* orthorhombic O4PtSn (space group Cmmm), (100) surface plane, 13.1 Å thick: rSCAN ionisation energy 7.2 eV
* orthorhombic Rb2Se2Te (space group Cmc2_1), (110) surface plane, 6.3 Å thick: HSE surface energy 0.1 J/m²
* hexagonal Ni3Ru7 (space group P-6m2): PBEsol+DMFT largest long-lived d-shell local moment in the paramagnetic state 0.382 Bohr magnetons, max. instantaneous d moment 1.577 Bohr magnetons
* tetragonal NbTa2W5 (space group I4/mmm), (100) surface plane, 11.3 Å thick: r²SCAN workfunction 4.8 eV
* α-NaO3V, (110) surface plane, 13.8 Å thick: HSE conduction band minimum below the vacuum level 3.5 eV
* hexagonal AsPd2Te (space group P-6m2): MGGAC (remark: doubtful) Fermi-surface average of vF 5.769 10⁵ m/s
* monoclinic AlCl6In (space group C2), two-dimensional (2D) nanosheet, 3-layer: MACE-MPA-0+D3(BJ) (machine-learned potential) cleavage energy Ecl 0.2 J/m²
* ZrTiNb2N4 (space group P3m1), P substituting for N (next to 3 Nb and 3 Ti), 1 in 16: SevenNet-0 (machine-learned potential) substitution energy 1.7 eV